We ran PBEsol on YZn₂ (No. 189) (remark: without LO-TO splitting) and found that its highest Γ-point phonon frequency is 187 cm⁻¹. We ran HSEsol on NbGa (Cmcm) (-1.5% biaxial strain in the (010) plane) (remark: without LO-TO splitting) and found that its highest Γ-point phonon frequency is 325 cm⁻¹.